Calculated properties

According to r2SCAN, the (010) surface of ThVN3 (C2/c) has a surface energy γ of 1.4 J m⁻².
At the r2SCAN level, a (10-11)-oriented surface of rhombohedral CdAlGe3Si3AsS (R3m) (remark: may be polar) shows a surface energy γ of 1.1 J m⁻².
At the PBEsol level, a (11-2)-oriented surface of monoclinic actinium oxide (C2/m) shows a surface energy γ of 0.7 J m⁻².
At the r2SCAN level, the (210) surface of orthorhombic ZnSiN2 (Pna21) shows a surface energy γ of 2.2 J m⁻².